NHN on Ru(10-15) by rev-vdW-DF2 => shortest interfacial N–Ru bond, adsorbate N to surface Ru 2.01 Å, d(N–N) in the adsorbate 1.41 Å, length of the N–H bond in the adsorbed state 1.03 Å